DFT results

gas-phase reaction PI2 → PI + I
functional: r2SCAN-D4//PBE0-D3(BJ)
bond strength as the dissociation enthalpy at T = 298 K: 200.6 kJ mol⁻¹

monoclinic hafnia (P21/c), tin-hydrogen pair (Sn_{Hf}–H_{i}), charge +1, C1 symmetry, atom: the defect's H, with 1 O and 1 Hf as neighbours
functional: r2SCAN
highest single-atom vibrational wavenumber with all other atoms frozen: 3417 cm⁻¹
Einstein-oscillator wavenumber ν̃_E for one atom vibrating along its second-stiffest axis in an otherwise rigid lattice: 954 cm⁻¹
single-atom vibrational frequency in the softest direction with all other atoms frozen: 751 cm⁻¹

Al(C2H5)* + H* → Al* + C2H6* on Al/Rh-terminated RhAl(110)
functional: optB88-vdW//rev-vdW-DF2
remark: this method puts whole depositions too far uphill
reaction energy E_rxn, non-interacting separate adsorbates: 0.52 eV

bare Ta(110), ordered monolayer of the thiol C12H26S (R-SH → RS* + ½ H2, R = dodecyl), 5.21 molecules per nm², 2 per cell
functional: BEEF-vdW on rev-vdW-DF2 geometries
remark: this kind of calculation missed its lab check; such changes were mostly too negative
work-function modification Δϕ due to the coating: -2.31 eV

the aqueous cleavage of the Si-N bond of Si(NH2)3-N(CH3)SiH3 (a cluster model of SiCN) by acid hydrolysis with H3O⁺, 3 further explicit waters, etchant at 1 mol/L, a second alternative to the lowest path found, associative path
functional: ωB97M-V/C-PCM//B3LYP-D4
remark: this method missed its lab check; ωB97M-V's Si-N barriers are far below those from measured etch rates
Gibbs energy of activation at 25 °C taken as the largest increase from the reactants or any preceding minimum: 80.6 kJ mol⁻¹

gaseous Ga2(OtBu)6 in the saturated vapor over solid Ga2(OtBu)6, molecular crystal, space group P-1, 1 formula unit per primitive cell, hypothetical packing copied from the In analogue, an ordered model of a disordered crystal
functional: r2SCAN-D4//rev-vdW-DF2
remark: the same calculation in rev-vdW-DF2 missed its lab check on differences between like compounds; melting and decomposition are ignored; this method overstates metal-organics' vapor pressures, on average over tenfold
molar fraction at a saturation vapour pressure of 1 Torr: 1

polar orthorhombic (Pca21) Hf0.5Zr0.5O2 with Y on 6.25% of the cation sites and compensating vacancies on 1.56% of the O sites, (001) film at -3% biaxial strain, one quasi-random Hf15Zr15Y2O63 cell, single domain, axis 1 the long one and 3 along the polarization as counted from fluorite
functional: r2SCAN+rVV10
remark: not checked against measurements
elastic constant C44: 91 GPa
elastic constant C55: 96 GPa
elastic constant C66: 142 GPa

the gas-phase oxidative addition MoCl4 + N2H4 → Mo(NH2)2Cl4
functional: ωB97X-D3(BJ)
remark: the path may end in a higher isomer of the product
product N-N distance (bond broken in the reaction): 3.88 angstrom
Mayer bond order of the broken N–N bond in the product: 0.09
r_Mo–N (new bond, product geometry): 1.94 angstrom
Mayer bond order (MBO) of the newly formed Mo–N bond in the product: 1.33
partial charge on the product's molybdenum atom (Hirshfeld scheme): 0.75 e

near-interfacial V_O defect with one N atom added, a-Al2O3 on a-In3GaZn2O8, 6.7 Å into the amorphous In3GaZn2O8 from interface 2
functional: r2SCAN
remark: one site in one model; the glass itself may hold the carrier; includes a wider rearrangement of the stack; the same calculation in HSE06 missed its lab check
Fermi level above the amorphous In3GaZn2O8 VBM at which charge states +1 and -1 have equal formation energy: 1.04 eV

cubic Zr-Al compound Zr3Al (Pm-3m), r2SCAN structure
functional: PBEsol + Boltzmann transport with a constant mean free path
remark: not checked against measurements
[ρ(B) − ρ(0)]/ρ(0) (orbital, B ⊥ J, mean of three axes, Bλ = 100 T nm): 1.7 %
[ρ(B) − ρ(0)]/ρ(0) (orbital, B ⊥ J, mean of three axes, Bλ = 1000 T nm): 32 %
longitudinal orbital magnetoresistance Δρ/ρ at Bℓ = 100 T nm, averaged over three axes: 0.86 %
longitudinal orbital magnetoresistance Δρ/ρ at Bℓ = 1000 T nm, averaged over three axes: 9.6 %

dissociative electron attachment to gas-phase Ni(C2H4)(CO)2 producing Ni(CO)2⁻ and C2H4
functional: r2SCAN-D4//ωB97X-D3(BJ)
remark: not checked against measurements; the double hybrid and the other functionals disagree
thermochemical reaction threshold ΔE(0 K): 0.87 eV

dissociation of S(OH)⁺ into S and OH⁺ in the gas phase
functional: ωB97M-V//ωB97X-D3(BJ)
remark: not checked against measurements
fragmentation energy at 0 K: 6.93 eV

gas-phase reaction MoOCl4 + cyclo[OSiH2OSiH2OSiH2] → MoO(OSiH2OSiH2OSiH2Cl)Cl3, second reactant: a molecular model of a siloxane ring of three Si; surface modeled: silica
functional: ωB97M-V//ωB97X-D3(BJ)
Eckart-barrier tunneling enhancement factor at the highest saddle point at 100 °C: 1
Eckart-barrier tunneling enhancement factor at the highest saddle point at 200 °C: 1
Eckart-barrier tunneling enhancement factor at the highest saddle point at 300 °C: 1
Eckart-barrier tunneling enhancement factor at the highest saddle point at 400 °C: 1

low-density amorphous InGaZnO4 (5.53 g/cm³), O atom (bonded to 1 In, 1 Ga and 2 Zn; 2.89 Å from the defect) at interstitial H (charge -1; as H on metal; nearest metals Zn at 1.6 Å, Zn at 1.7 Å, In at 2.3 Å, Ga at 3.3 Å and Zn at 3.5 Å)
functional: HSE06 on r2SCAN geometries
remark: such values missed their lab check; a learned potential made the glass; usually not the lowest form at this charge; the sign means little, as η is near 1
¹⁷O C_Q: 1.74 MHz

Al3V (I4/mmm), interstitial Cl, D022 structure
functional: r2SCAN
remark: a host atom left its site as it relaxed
relaxation volume in a 256-site supercell: 26.3 Å³
minimum interatomic distance between the defect atom and Al: 2.08 angstrom

gaseous Ti(NH2)4⁻, doublet, anion of: tetraamidotitanium
functional: ωB97X-D3(BJ)
Hirshfeld atomic charge of Ti: 0.33 e
net charge of each amido ligand from Hirshfeld population analysis: -0.33 e
Hirshfeld spin population on the Ti atom: 0.89
Hirshfeld spin population ρs of each NH₂ ligand: 0.03

Ga substituting for one Ru atom at a depth of 2.2 Å in Ru/Si-terminated RuSi(110) (CsCl structure)
functional: rev-vdW-DF2
Δz of Ga from the topmost clean-surface atoms (positive outward): -2.03 angstrom
Ga displacement from the ideal lattice site: 0.18 angstrom
Ga–Ru NN distance: 2.59 angstrom
Ga–Si NN distance: 2.62 angstrom
Ga Bader charge: 0.38 e
maximum displacement of the host atoms: 0.41 angstrom

amorphous TiO2 film surface with an areal OH density of 4.1/nm², tricarbonyl(trimethylenemethane)ruthenium adsorbed on a full inhibitor layer of 3-hexyne (bound by hexyne + H* → C6H11*; 2.7 per nm²), less one molecule per cell,, 1.46 nm² cell, gas at 10 Pa
functional: transition-state theory on optB88-vdW//r2SCAN+rVV10
remark: not checked against measurements; one patch of a glass that a learned potential made; with estimated vibrations
log10 of the fractional coverage of physisorbed or chemisorbed intact molecules in equilibrium with the gas at 250 °C, not counting reactions: -5.8

the reaction HCl* + O* → OH* + Cl* on Si-terminated tetragonal WSi2(112)
functional: rev-vdW-DF2
remark: not checked against measurements; the surface itself rearranges
reaction energy E_rxn, non-interacting separate adsorbates: -1.72 eV

wurtzite GaN with B on 16.7% of the cation sites, (0001) film at 0% biaxial strain, one quasi-random Ga40B8N48 cell, uniform polarization reversal through the layered hexagonal structure
functional: LDA
remark: the same calculation in r2SCAN+rVV10 missed its lab check; real films switch at far lower fields
intrinsic Ec from the steepest slope of the path (forward): 40.5 MV/cm
intrinsic Ec from the steepest slope of the path (backward): 39.3 MV/cm

production of SH⁻ plus La(SH) by dissociative attachment of a free electron to vapor-phase La(SH)2
functional: B2GP-PLYP-D3(BJ)//ωB97X-D3(BJ)
remark: not checked against measurements
thermochemical reaction threshold ΔE(0 K): 1.67 eV

reactant complex of the gas-phase ligand exchange Co(acac)2 + BH3 → CoH(acac) + BH2OC(CH3)(CHC(CH3)(O)), quartet; acac: acetylacetonate
functional: ωB97X-D3(BJ)
length of the Co–O bond that is cleaved in the reaction: 1.99 angstrom
MBO(Co–O) for the bond broken during the reaction: 0.76
length of the B–H bond that is cleaved in the reaction: 1.23 angstrom
MBO(B–H) for the bond broken during the reaction: 0.89
Co–H separation for the bond created by the reaction: 2.35 angstrom
Co-H MBO (bond formed on reaction): 0.09

Mo(NMe2)4 adsorbed on amorphous SiO2 with 4.1 F per nm², coverage 0.69 per nm², reacted: 1 of its N on 1 Si, its Mo on 2 O, inserted into a surface bond, and in the surface 1 Si-O bond opened
functional: ωB97M-V//r2SCAN+rVV10
remark: not checked against measurements; one small patch, and a learned potential made the glass; the surface is metastable, as it has a lower form; other products may be lower
reactive adsorption energy relative to the gas-phase molecule (negative = exothermic): -1.07 eV

fluorinated wurtzite ZnO(10-10), with 11.9 F per nm², reaction Zn* + 2 F* + 2 H2(g) → Zn vacancy + ZnH2(g) + 2 HF(g) at a top Zn atom (originally bonded to 4 F and 1 O), 1.34 nm² cell
functional: RPBE//r2SCAN+rVV10
remark: r2SCAN+rVV10 missed its lab check on which materials etch; the surface is metastable, as it has a lower form
ΔE_rxn per atom removed (overall reaction): 2.28 eV